DFT results

| Crystal | System | Functional | Remark | Result |
|---|---|---|---|---|
| SiCl4 on chlorinated m-HfO2(-111) with 2.3 on-top and 6.9 bridge-bonded Cl per nm² | molecular adsorption, coverage 0.76 nm⁻² | ωB97M-V//r2SCAN+rVV10 | not checked against measurements | adsorption energy (negative if bound) -0.43 eV |
| CH2CHNH2 adsorbed on Al/Ni-terminated NiAl(110) | - | rev-vdW-DF2 | this method missed its lab check | adsorption energy (negative if bound) -0.86 eV; formation energy (against CH4(g), NH3(g) and H2(g)) 1.93 eV |
| Co(iPr-amd)2 adsorbed on Al/Co-terminated CoAl(110) | iPr-amd: N,N'-diisopropylacetamidinate | optB88-vdW//rev-vdW-DF2 | the same calculation in rev-vdW-DF2 missed its lab check; the program warned about an electronic state | adsorption energy (negative if bound) -2.95 eV; formation energy (against Co(s), CH4(g), NH3(g) and H2(g)) 11.93 eV |
| InMe3 adsorbed on fluorinated rutile TiO2(110), with 5.2 terminal F and 5.2 bridging F per nm² | coverage 0.87 per nm², intact | RPBE-D3//r2SCAN+rVV10 | not checked against measurements; partly dissociated, with a bond stretched by over 18%; the gap nearly closes, so it's sensitive to the cell and method; depends on the slab's thickness; the surface is metastable, as it has a lower form; at best metastable, as a reacted form is lower in r2SCAN+rVV10 | adsorption energy (negative if bound) -1.10 eV |
| NH3 adsorbed on 4H-SiC(0001), with one OH on each top Si atom | coverage 1.02 per nm², intact | ωB97M-V//r2SCAN+rVV10 | not checked against measurements; an idealized termination | adsorption energy (negative if bound) -0.39 eV |
| N2O adsorbed on a β-Si3N4(0001) surface terminated with 6.0 NH2 nm⁻² and 6.0 NH nm⁻² | molecular adsorption, coverage 0.67 nm⁻² | rev-vdW-DF2//r2SCAN+rVV10 | not checked against measurements | adsorption energy (negative if bound) -0.20 eV |
| ethyl mercaptan (C2H5SH) on a bare (110)-oriented In0.5Ga0.5As substrate | molecular adsorption, coverage 0.69 nm⁻² | r2SCAN+rVV10 | this method missed its lab check; the alloy is an ordered stand-in | adsorption energy (negative if bound) -1.03 eV |
| EtOH adsorbed on TiN(111), with a full layer of O in the places of the next N | coverage 1.08 per nm², intact | RPA@PBEsol//r2SCAN+rVV10 | not checked against measurements; an idealized termination | adsorption energy (negative if bound) -0.39 eV |
| CoCp(CO)2 adsorbed on bare Si(100), with buckled dimers (p(2×2)) | molecular adsorption, coverage 0.85 nm⁻² | HSE06-D3//r2SCAN+rVV10 | the same calculation in r2SCAN+rVV10 missed its lab check; partly dissociated, with a bond stretched by over 18% | adsorption energy (negative if bound) -2.11 eV |
| SiBr4/Ru(0001), clean surface | molecular adsorption, coverage 0.99 nm⁻² | r2SCAN+rVV10 | this method missed its lab check; at best metastable, as a reacted form is lower in r2SCAN+rVV10 | adsorption energy (negative if bound) -1.36 eV |
| SiHMe3 adsorbed on bare α-quartz SiO2(0001), closed by siloxane bridges | molecular adsorption, coverage 0.70 nm⁻² | RPBE-D3//r2SCAN+rVV10 | not checked against measurements | adsorption energy (negative if bound) -0.35 eV |
| CH3CH(OH)CH2NCH2 adsorption on Ni-terminated δ-Ni2Si(100), axes ordered b < a < c | - | RPBE//rev-vdW-DF2 | the same calculation in rev-vdW-DF2 missed its lab check | adsorption energy (negative if bound) -0.75 eV; formation energy (against CH4(g), NH3(g), H2O(g) and H2(g)) 5.00 eV |
| N2H4* on the Mo/N-terminated β-Mo2N(001) surface | - | RPBE//rev-vdW-DF2 | the same calculation in rev-vdW-DF2 missed its lab check | adsorption energy (negative if bound) -0.84 eV; formation energy (against NH3(g) and H2(g)) 1.18 eV |
| CH3OH adsorbed on Rh(111) precovered with 7.0 Cl per nm² | 1.01 nm² cell | rev-vdW-DF2 | this method missed its lab check on clean surfaces | adsorption energy (negative if bound) -0.48 eV; change in adsorption energy from the clean surface (positive if weaker) 0.18 eV |
| H2 on Cl-precovered Mo(110) (5.3 Cl/nm²) | 1.12 nm² surface supercell | r2SCAN+rVV10//rev-vdW-DF2 | the same calculation in rev-vdW-DF2 missed its lab check on clean surfaces | adsorption energy (negative if bound) -0.24 eV |
| SiH2Cl2 adsorbed on hydroxylated monoclinic ZrO2(-111), with 4.5 bridging OH per nm² | coverage 0.75 per nm², intact | HSE06-D3//r2SCAN+rVV10 | not checked against measurements; at best metastable, as a reacted form is lower in r2SCAN+rVV10; a bond of the surface opens | adsorption energy (negative if bound) -2.18 eV |
| SiCl3N(CH3)2 on the Si-terminated (021) facet of TiSi2 in the C49 structure (axis convention a < c < b) | - | rev-vdW-DF2 | this method missed its lab check | adsorption energy (negative if bound) -0.68 eV; formation energy (against CH4(g), NH3(g), SiH4(g), HCl(g) and H2(g)) -1.77 eV |
| NH2 adsorbed on Si0.5Ge0.5(100)-(2×1), with one H on each dimer atom | coverage 0.82 per nm², intact | r2SCAN+rVV10 | not checked against measurements; one random arrangement of the alloy; a bond of the surface opens | adsorption energy (negative if bound) -1.89 eV |
| W(CH3)6* on W(110) | - | r2SCAN+rVV10//rev-vdW-DF2 | the same calculation in rev-vdW-DF2 missed its lab check | adsorption energy (negative if bound) -1.05 eV; formation energy (against W(s), CH4(g) and H2(g)) 6.45 eV |
| HNMe2 adsorbed on bare bixbyite In2O3(111) | molecular adsorption, coverage 0.56 nm⁻² | rev-vdW-DF2//r2SCAN+rVV10 | - | adsorption energy (negative if bound) -1.21 eV |
| Al(CH3CH(CH2)CH3)I2 adsorbed on Al/Sc-terminated Al3Sc(111) | - | RPBE//rev-vdW-DF2 | the same calculation in rev-vdW-DF2 missed its lab check; some starts fell apart, so it may be short-lived | adsorption energy (negative if bound) -0.97 eV; formation energy (against Al(s), CH4(g), HI(g) and H2(g)) 0.27 eV |
| Sn(tBu)(NMe2)3 adsorbed on hydroxylated α-Al2O3(0001), with 15.3 bridging OH per nm² | molecular adsorption, coverage 0.73 nm⁻² | HSE06-D3//r2SCAN+rVV10 | not checked against measurements | adsorption energy (negative if bound) -1.19 eV |
| AlCl3 on the clean wurtzite ZnO(10-10) surface | molecular adsorption, coverage 0.75 nm⁻² | ωB97M-V//r2SCAN+rVV10 | not checked against measurements; counts from the monomer, though the vapour can be largely dimers | adsorption energy (negative if bound) -3.87 eV |
| WO2F2 adsorbed on Si-terminated tetragonal WSi2(112) | - | rev-vdW-DF2 | this method missed its lab check | adsorption energy (negative if bound) -3.00 eV; formation energy (against W(s), HF(g), H2O(g) and H2(g)) -3.76 eV |